3R-ScAgO2 was studied in r²SCAN, where its volumetric mass density equals 5.57 g cm⁻³, its energy relative to the most stable decomposition products equals -32 meV per atom and its cohesive energy (E_coh) equals 5.64 eV atom⁻¹.